Calculated properties

aqueous-phase reaction HF + SiF3(N(CH3)(SiH3)) → SiH3(NHCH3) + SiF4, in pure water, 1 M undissociated molecules, continuum solvation only
functional: ωB97M-V/SMD//B3LYP-D4
remark: checked against only a few measurements; the continuum hydrates HF too weakly
change in Gibbs energy on reaction at 25 °C: -46.4 kJ/mol
electronic energy of reaction: -39.8 kJ/mol

the aqueous reaction H3PO4 + Ga(OH)2(OGaCl2(H2O))(H2O) → P(O)(OH)2(OGaCl2(H2O)) + Ga(OH)3(H2O), undissociated molecules at 1 mol/L in pure water, no explicit solvent
functional: PBE0-D3(BJ)/SMD//B3LYP-D4
remark: checked against only a few measurements
change in Gibbs energy on reaction at 25 °C: 11.9 kJ/mol